r2SCAN meta-GGA gives LaPdCuIn (space group R3m) a field gradient Vzz (La) of -5.01 ×10²¹ V/m², a field gradient's asymmetry (La) of 0.00, a quadrupole coupling size (La) of 25.0 MHz, a highest NQR line (La) of 5.35 MHz, a field gradient Vzz (Pd) of 9.65 ×10²¹ V/m² and a field gradient's asymmetry (Pd) of 0.00.
r2SCAN meta-GGA gives C3Ga3Y2Zr4 (space group C2/c, No. 15) a field gradient Vzz (Y) of 4.76 ×10²¹ V/m² and a field gradient's asymmetry (Y) of 0.11.
r2SCAN meta-GGA predicts that AgIn6Mg5 (space group Immm, No. 71) has a field gradient Vzz (Ag) of 0.76 ×10²¹ V/m² and a field gradient's asymmetry (Ag) of 0.81.
r2SCAN meta-GGA predicts that B2GeNi5 (space group I4/mcm, No. 140) has a field gradient Vzz (Ge) of 2.53 ×10²¹ V/m², a field gradient's asymmetry (Ge) of 0.00, a quadrupole coupling size (Ge) of 12.0 MHz, a highest NQR line (Ge) of 2.00 MHz, a field gradient Vzz (B) of -0.18 ×10²¹ V/m² and a field gradient's asymmetry (B) of 0.79.
r2SCAN meta-GGA predicts that ordered MnGa0.5Al0.5 (space group P4/mmm, No. 123) has a field gradient Vzz (Mn) of 5.18 ×10²¹ V/m², a field gradient's asymmetry (Mn) of 0.28, a quadrupole coupling size (Mn) of 41.3 MHz, a highest NQR line (Mn) of 12.2 MHz, a field gradient Vzz (Ga) of -2.22 ×10²¹ V/m² and a field gradient's asymmetry (Ga) of 0.00.
r²SCAN+U gives K4Np3O12Rb (space group I4/mmm, No. 139) a field gradient Vzz (Rb) of 0.61 ×10²¹ V/m², a field gradient's asymmetry (Rb) of 0.00, a quadrupole coupling size (Rb) of 1.96 MHz, a highest NQR line (Rb) of 0.981 MHz, a field gradient Vzz (K) of 1.47 ×10²¹ V/m² and a field gradient's asymmetry (K) of 0.03.
r2SCAN meta-GGA gives RaSrCe2O6 (space group P21/m) a field gradient Vzz (Ra) of 10.7 ×10²¹ V/m², a field gradient's asymmetry (Ra) of 0.16, a field gradient Vzz (Sr) of -8.36 ×10²¹ V/m², a field gradient's asymmetry (Sr) of 0.31, a quadrupole coupling size (Sr) of 61.7 MHz and a highest NQR line (Sr) of 10.2 MHz.
r2SCAN meta-GGA gives YSc2Se (space group Cmcm) a field gradient Vzz (Y) of 7.45 ×10²¹ V/m², a field gradient's asymmetry (Y) of 0.60, a field gradient Vzz (Sc) of 1.31 ×10²¹ V/m², a field gradient's asymmetry (Sc) of 0.75, a quadrupole coupling size (Sc) of 6.95 MHz and a highest NQR line (Sc) of 1.40 MHz.
r2SCAN meta-GGA predicts that NbFeAs (space group Pnma) has a field gradient Vzz (As) of 4.69 ×10²¹ V/m², a field gradient's asymmetry (As) of 0.27, a quadrupole coupling size (As) of 35.2 MHz and a highest NQR line (As) of 17.8 MHz.
r2SCAN meta-GGA predicts that AcMoN3 (space group C2/c, No. 15) has a field gradient Vzz (Mo) of 5.84 ×10²¹ V/m², a field gradient's asymmetry (Mo) of 0.79, a quadrupole coupling size (Mo) of 3.10 MHz and a highest NQR line (Mo) of 0.850 MHz.
r2SCAN meta-GGA gives CaPaS6Sc2 (space group R3, No. 146) a field gradient Vzz (Ca) of 1.10 ×10²¹ V/m², a field gradient's asymmetry (Ca) of 0.00, a quadrupole coupling size (Ca) of 1.09 MHz and a highest NQR line (Ca) of 0.233 MHz.
r2SCAN meta-GGA gives Rh2YZr (space group P4/mmm, No. 123) a field gradient Vzz (Y) of -4.78 ×10²¹ V/m², a field gradient's asymmetry (Y) of 0.00, a field gradient Vzz (Zr) of 0.54 ×10²¹ V/m², a field gradient's asymmetry (Zr) of 0.00, a quadrupole coupling size (Zr) of 2.30 MHz and a highest NQR line (Zr) of 0.690 MHz.
r²SCAN+rVV10 predicts that GeMnSr (space group P4/nmm, No. 129) has a field gradient Vzz (Sr) of 1.71 ×10²¹ V/m², a field gradient's asymmetry (Sr) of 0.00, a quadrupole coupling size (Sr) of 12.6 MHz, a highest NQR line (Sr) of 2.11 MHz, a field gradient Vzz (Mn) of 1.29 ×10²¹ V/m² and a field gradient's asymmetry (Mn) of 0.00.
r2SCAN meta-GGA gives Ti5GeSb3 (space group P63/mcm) a field gradient Vzz (Ge) of 10.3 ×10²¹ V/m², a field gradient's asymmetry (Ge) of 0.00, a quadrupole coupling size (Ge) of 48.8 MHz, a highest NQR line (Ge) of 8.13 MHz, a field gradient Vzz (Sb) of -8.41 ×10²¹ V/m² and a field gradient's asymmetry (Sb) of 0.96.
r2SCAN meta-GGA gives NiRh4 (space group Immm) a field gradient Vzz (Ni) of -1.54 ×10²¹ V/m², a field gradient's asymmetry (Ni) of 0.36, a quadrupole coupling size (Ni) of 6.02 MHz and a highest NQR line (Ni) of 3.08 MHz.
r²SCAN+rVV10 gives Ba2Br2O (space group Ibam, No. 72) a field gradient Vzz (Ba) of 16.9 ×10²¹ V/m², a field gradient's asymmetry (Ba) of 0.69, a quadrupole coupling size (Ba) of 96.6 MHz, a highest NQR line (Ba) of 52.0 MHz, a field gradient Vzz (O) of -0.86 ×10²¹ V/m² and a field gradient's asymmetry (O) of 0.29.
r2SCAN meta-GGA predicts that Ba2Cu2S5Zr (space group C2/m, No. 12) has a field gradient Vzz (Ba) of -8.44 ×10²¹ V/m², a field gradient's asymmetry (Ba) of 0.46, a quadrupole coupling size (Ba) of 48.2 MHz, a highest NQR line (Ba) of 24.9 MHz, a field gradient Vzz (Cu) of 1.96 ×10²¹ V/m² and a field gradient's asymmetry (Cu) of 0.23.
r2SCAN meta-GGA predicts that CuMnSi2Zr (space group I-4m2, No. 119) has a field gradient Vzz (Zr) of -0.60 ×10²¹ V/m², a field gradient's asymmetry (Zr) of 0.32, a quadrupole coupling size (Zr) of 2.54 MHz, a highest NQR line (Zr) of 0.748 MHz, a field gradient Vzz (Mn) of -4.14 ×10²¹ V/m² and a field gradient's asymmetry (Mn) of 0.48.
r2SCAN meta-GGA predicts that CoNaNp2S4 (space group Cmcm, No. 63) has a field gradient Vzz (Na) of 0.38 ×10²¹ V/m², a field gradient's asymmetry (Na) of 0.06, a quadrupole coupling size (Na) of 0.952 MHz, a highest NQR line (Na) of 0.476 MHz, a field gradient Vzz (Co) of 4.84 ×10²¹ V/m² and a field gradient's asymmetry (Co) of 0.01.
r2SCAN meta-GGA predicts that FO5Pr2Sb (space group P21/c, No. 14) has a field gradient Vzz (Sb) of 6.82 ×10²¹ V/m², a field gradient's asymmetry (Sb) of 0.12, a quadrupole coupling size (Sb) of 89.5 MHz, a highest NQR line (Sb) of 26.8 MHz, a field gradient Vzz (F) of -3.44 ×10²¹ V/m² and a field gradient's asymmetry (F) of 0.73.
r²SCAN+rVV10 predicts that I8NaRb4Tl3 (space group R-3m, No. 166) has a field gradient Vzz (Na) of 0.07 ×10²¹ V/m², a field gradient's asymmetry (Na) of 0.00, a quadrupole coupling size (Na) of 0.177 MHz, a highest NQR line (Na) of 0.088 MHz, a field gradient Vzz (Tl) of 1.90 ×10²¹ V/m² and a field gradient's asymmetry (Tl) of 0.69.
r2SCAN meta-GGA predicts that Ir5Sc4Ta (space group P4/mmm, No. 123) has a field gradient Vzz (Ta) of 3.09 ×10²¹ V/m², a field gradient's asymmetry (Ta) of 0.00, a quadrupole coupling size (Ta) of 237 MHz and a highest NQR line (Ta) of 50.8 MHz.
r2SCAN meta-GGA gives P3S2TeY6 (space group C2/m, No. 12) a field gradient Vzz (Te) of 2.25 ×10²¹ V/m², a field gradient's asymmetry (Te) of 0.08, a field gradient Vzz (S) of -0.40 ×10²¹ V/m², a field gradient's asymmetry (S) of 0.36, a quadrupole coupling size (S) of 0.667 MHz and a highest NQR line (S) of 0.341 MHz.
r2SCAN meta-GGA predicts that DyNi2P2 (space group I4/mmm, No. 139) has a field gradient Vzz (Ni) of 1.24 ×10²¹ V/m², a field gradient's asymmetry (Ni) of 0.00, a quadrupole coupling size (Ni) of 4.86 MHz, a highest NQR line (Ni) of 2.43 MHz, a field gradient Vzz (P) of 6.32 ×10²¹ V/m² and a field gradient's asymmetry (P) of 0.00.